Computed values

amorphous GaZnO_x (Ga/Zn = 5/1), O atom (bonded to 2 Ga and 1 Zn; 3.00 Å from the defect) at an O vacancy with one H 2.1 Å away (charge -1; as H on metal; the missing O was bonded to 3 Ga; the metals nearest to the vacant site are Ga at 1.5 Å, Ga at 1.7 Å, Ga at 2.5 Å, Ga at 3.5 Å and Zn at 3.5 Å)
functional: r2SCAN
remark: such values missed their lab check; a learned potential made the glass; metals trap two of the electrons
quadrupole coupling C_Q of ¹⁷O: 2.41 MHz
field-gradient asymmetry η: 0.63

amorphous In-Ga-Zn-O (In:Ga:Zn = 2:1:3), O atom (bonded to 1 In and 2 Ga at 1.88 to 2.17 Å), defect-free, melt-quenched sample 6
functional: r2SCAN
remark: such values missed their lab check; a learned potential made the glass
quadrupole coupling C_Q of ¹⁷O: 4.81 MHz
field-gradient asymmetry η: 0.25